DFT results

interstitial-type H defect near the boundary of non-crystalline SiO2 on non-crystalline InGaZnO4 (distance to interface 2 = 6.0 Å, in a-SiO2, CN(O) = 1 at q = +1, CN(Si) = 1 at q = -1) was studied in DFT (r2SCAN) (remark: one site in one model; one charge is only metastable; its depth differs with its charge; the same calculation in HSE06 missed its lab check), where its thermodynamic charge-state transition energy (+1/0) measured from the valence band top of amorphous InGaZnO4 equals 5.24 eV, its thermodynamic charge-state transition energy (+1/-1) measured from the valence band top of amorphous InGaZnO4 equals 3.76 eV and its thermodynamic charge-state transition energy (0/-1) measured from the valence band top of amorphous InGaZnO4 equals 2.27 eV.